Compound	Space group	Case	Functional	Result
V3Ta2NbC6	P4mm	-	r²SCAN	density of states within about 0.4 eV of the Fermi level 0.454 states/eV per atom
Sb3Se2	R-3m	neutral Sb vacancy defect (3-fold site), 35-atom cell	rVV10	density of states within about 0.4 eV of the Fermi level 0.475 states/eV per atom
Sn8Bi2AsP3	Pm	-	r²SCAN	density of states within about 0.4 eV of the Fermi level 0.350 states/eV per atom; energy of mixing from Sn4BiP2 and Sn4BiAs2 in the R-3m structure 1.546 meV/atom
CaMg2LaAg4	R-3m	neutral Ag antisite on the Ca site, 32-atom cell	r²SCAN	density of states within about 0.4 eV of the Fermi level 0.513 states/eV per atom
Ti2Ni-type Hf2Rh	-	-	HSE12s	density of states within about 0.4 eV of the Fermi level 0.674 states/eV per atom
Al4Zr2C5	R-3m	Bi substituting for Zr, 1 in 6	GGA-PBEsol	density of states within about 0.4 eV of the Fermi level 0.223 states/eV per atom
Hf2Ti2N3	P-1	neutral N vacancy (next to 3 Hf and 3 Ti), 35-atom cell	r²SCAN+SOC	density of states within about 0.4 eV of the Fermi level 0.409 states/eV per atom
Rh5PtAl6	Cmmm	neutral Rh vacancy defect (site 3 of 3), 36-atom cell	LDA	density of states within about 0.4 eV of the Fermi level 0.320 states/eV per atom